SiO2 (amorphous, dried, strained and exposed Si, free OH: 1.4/nm²), surface O atom (bonded to 2 Si, and to Mo of the adsorbate; 0.8 Å below the adsorbate-free surface's top heavy atom; one of 2 alike) beside reacted Mo(NMe2)4 (split into C6H18MoN3 (on O) and C2H6N (on Si)), adsorbate coverage of 0.69 per nm² | r2SCAN ΔSCF on r2SCAN+rVV10 geometries (remark: its lab check passed, but had no case like this; one small patch, and a learned potential made the glass; the surface is metastable, as it has a lower form; other products may be lower) | initial-state part of the O 1s shift (relative to the substrate's own line): 0.35 eV